Simulation summary

trigonal ordered Cd0.25Zn0.75Se0.75Te0.25 (P3m1), +0.75% uniaxial strain along [11-20] by DFT-PBEsol => V/N 25 Å3/atom